First-principles data

## otherwise H-covered Si(110), reaction Si2H6(g) → Si2H5* + H* (dissociative adsorption) at two bonded surface atoms (bare Ge and bare Ge), 1.25 nm² cell
RPBE//r2SCAN+rVV10 results
remark: r2SCAN+rVV10 missed its lab check on barriers
activation barrier (from the adsorbed state): 0.71 eV
transition-state energy (relative to the separated reactants): 0.95 eV
reverse barrier: 1.78 eV
overall barrier (largest rise from any state to a later one): 0.95 eV

## reaction MoH2Cp2(g) + 5 SiH2Cl2(g) → MoSi2(s) + 3 SiCl2(g) + 5 C2H2(g) + 4 H2(g) + 4 HCl(g)
RPBE//rev-vdW-DF2 results
remark: this method missed its lab check, putting depositions too far uphill
electronic reaction energy: 15.04 eV
reaction free energy with each gas at 1 bar (200 °C): 7.26 eV
reaction free energy with each gas at 1 bar (300 °C): 5.81 eV
reaction free energy with each gas at 1 bar (400 °C): 4.34 eV

## bond breaking in a free SrCl molecule to give neutral Sr and Cl atoms
PBE0-D3(BJ)//ωB97X-D3(BJ) results
remark: not checked against measurements
bond dissociation energy at 0 K: 4.35 eV

## cleavage of the Hf-O bond in HfF3-OSi(OH)3 (a model cluster for Hf silicate) by aqueous H3PO4, 3 additional explicit H₂O, etchant at 1 mol L⁻¹, path starting with binding of the new group at the metal center
LC-ωPBE-D3(BJ)/SMD//B3LYP-D4 results
remark: this method missed its lab check; rough, as its top isn't a saddle; the metal has fewer neighbors than in many solids, so may react far more easily than its film; the metal may hold too few waters; ωB97M-V's barriers on metals are below measured ones; forms with a further bridge, which can be much lower, were left out
Gibbs energy barrier at 25 °C (largest rise from the reactants or any minimum reached first): 62.5 kJ/mol
log10 of the Eyring rate per bond in s⁻¹ (25 °C, 1 mol/L of etchant): 1.8

## gas-phase dissociation AlMe2(NH2) → AlMe(NH2) + CH3
PBE0-D3(BJ)//ωB97X-D3(BJ) results
remark: not checked against measurements
bond dissociation energy at 0 K: 3.43 eV

## CH2CO adsorbed on the (111) facet of CoSi2 with Si as the terminating layer
rev-vdW-DF2 results
zero-point energy change on adsorption: 0.09 eV
net Bader charge on the adsorbate: -1.24 e
work function change on adsorption (one adsorbate per 1.12 nm²): -0.26 eV
highest harmonic wavenumber of the adsorbate: 3047 cm-1

## OH⁻-induced Si–Si cleavage of Si(SiH3)3-SiH3 in water (cluster model for Si), explicit solvation by 3 extra waters, 1 molar etchant, direct channel, not via an adduct
PBE0-D3(BJ)/SMD//B3LYP-D4 results
remark: this method missed its lab check
Gibbs energy barrier at 25 °C (largest rise from the reactants or any minimum reached first): 73.9 kJ/mol
log10 of the Eyring rate per bond in s⁻¹ (25 °C, 1 mol/L of etchant): -0.1

## gaseous GaBr3(PMe3), name: tribromo(trimethylphosphine)gallium
ωB97M-V//ωB97X-D3(BJ) results
change in the cation's energy on relaxing from the neutral's geometry: -0.56 eV

## tetragonal (P42/nmc) HfO2 with In on 3.12% of the cation sites and Nb on 3.12% of the cation sites, stress-free, one quasi-random Hf30InNbO64 cell
DFT-LDA results
remark: the same calculation in r2SCAN+rVV10 missed its lab check; functionals disagree widely
mean static permittivity (at fixed strain): 63.9
lowest principal static permittivity (at fixed strain): 18.2
middle principal static permittivity (at fixed strain): 83.0
highest principal static permittivity (at fixed strain): 90.6

## amorphous In2O3, O atom (bonded to 4 In; 3.38 Å from the defect) at an O vacancy (charge 0; the missing O was bonded to 3 In; nearest metals In at 1.7 Å, In at 2.1 Å, In at 2.3 Å, In at 3.3 Å and In at 4.0 Å)
LAK on r2SCAN geometries results
remark: such values missed their lab check; a learned potential made the glass; the structure isn't a minimum in HSE06; it may ionize in a larger cell
quadrupole coupling C_Q of ¹⁷O: 2.05 MHz

## one added water molecule (whole or as two hydroxyls) in amorphous In-Zn oxide (In:Zn = 1:5), Fermi level at the conduction band minimum, against water vapour
HSE06 hybrid DFT results
remark: a learned potential made the glass; not checked against measurements, and a related check on crystals missed; without dispersion
standard deviation over sites beside voids of the formation energy (charge 0, as two hydroxyls): 0.58 eV
standard deviation over sites beside voids of the formation energy (charge 0, as a whole molecule): 0.64 eV

## AlI3 adsorbed on the clean Cu(111) surface, coverage 1.14 × 10¹⁴ cm⁻², molecular state
r2SCAN+rVV10 results
remark: partly dissociated, with a bond stretched by over 18%
deformation energy of the surface: 0.05 eV
deformation energy of the adsorbate: 2.29 eV
interaction energy of the deformed adsorbate and surface: -5.13 eV
nonlocal dispersion term of the adsorption energy: -0.73 eV
zero-point energy change on adsorption: 0.00 eV
highest harmonic wavenumber of the adsorbate: 407 cm-1